tetragonal Hf<sub>2</sub>NiTi (110) (P4/mmm), 4.4 Å film | r²SCAN | surface formation energy: 1.65 J m-2
tetragonal MnPt<sub>2</sub>Sc (P4/mmm) | PBEsol+DMFT | highest long-lived on-site d-electron moment in the paramagnetic (PM) phase: 3.713 μB | maximum equal-time d-shell moment: 3.833 μB
orthorhombic Hf<sub>3</sub>P (Cmcm) | GGA-PBEsol | ΔH<sub>f</sub>: -0.84 eV/atom
monoclinic ordered Ba<sub>0.5</sub>Ca<sub>1.5</sub>LaNbO<sub>6</sub> (Pm) | GGA-PBEsol | ΔH<sub>f</sub>: -3.11 eV/atom
orthorhombic Al<sub>2</sub>MgO<sub>4</sub> (Cmcm), S at the O position (S<sub>O</sub>) (next to 2 Al and 2 Mg), 1 in 40 | HSE | calculated widest DOS gap near the Fermi level E<sub>F</sub>: 5.513 eV | calculated E<sub>gap</sub> (HOMO-LUMO): 5.513 eV
tetragonal GaScY (P4/nmm), Sm at the Y position (Sm<sub>Y</sub>), 1 in 8 | PBEsol+SOC | largest single-site spin moment (m<sub>max</sub>): 5.471 μB | max. abs. orbital moment on a single atom: 2.092 μB
In2Ge2O7 (Fd-3m) | HSE | calculated widest DOS gap near the Fermi level E<sub>F</sub>: 3.128 eV | calculated E<sub>gap</sub> (HOMO-LUMO): 3.128 eV [experiment: In2Ge2O7 (C2/m): band gap 4.43 eV]
orthorhombic Rh<sub>2</sub>Si (100) (Pnma), 5.4 Å film | r²SCAN+rVV10 | DOS near E<sub>F</sub> (about ±0.2 eV): 0.686 states/eV per atom
Ruddlesden-Popper Ba2SnO4 (I4/mmm), Re substituting for Sn, 1 in 5 | DD-PBE0 (remark: doubtful) | calculated widest DOS gap near the Fermi level E<sub>F</sub>: 3.223 eV
tetragonal Bi<sub>2</sub>ClEuO<sub>4</sub> (P4/mmm) | PBEsol+SOC | DOS near E<sub>F</sub> (about ±0.4 eV): 0.613 states/eV per atom | largest single-site spin moment (m<sub>max</sub>): 5.956 μB | max. abs. orbital moment on a single atom: 0.901 μB
tetragonal AuCuPtTi (I-4m2), neutral Au vacancy (V<sub>Au</sub>), 32-atom cell | r²SCAN | average outward breathing displacement of the defect's nearest neighbours: -0.070 Å | maximum displacement of a host atom from its unrelaxed position: 0.159 Å
trigonal AlCsF<sub>6</sub>Hg (P312), neutral F vacancy (V<sub>F</sub>), 27-atom cell, from the pure elements | r²SCAN | E<sub>form</sub>: 3.83 eV
rhombohedral BaF<sub>6</sub>Mo (R-3) | HSE | largest single-site spin moment (m<sub>max</sub>): 1.733 μB
monoclinic B<sub>4</sub>Ir<sub>3</sub>Rh<sub>3</sub>Sc<sub>2</sub> (P2/m), Pt at the Ir position (Pt<sub>Ir</sub>) (site 1 of 2), 1 in 6 | HISS | DOS near E<sub>F</sub> (about ±0.4 eV): 0.197 states/eV per atom
tetragonal AlIr<sub>3</sub>NbSi (I4/mmm) | GAM | ΔH<sub>f</sub>: -0.87 eV/atom
tetragonal Ge<sub>4</sub>Ni (101) (P4/nbm), 7.6 Å film | SevenNet-0 (machine-learned potential) | surface formation energy: 0.34 J m-2